Computed values

Compound	Case	Theory	Remark	N↑ − N↓ at 0.6 Å separation	N↑ − N↓ at 1.2 Å separation
pair of neutral Al and Au atoms in vacuum	spin-polarized (unrestricted), lowest state found	scalar-relativistic PBE0	unlike r2SCAN's	0.00	0.00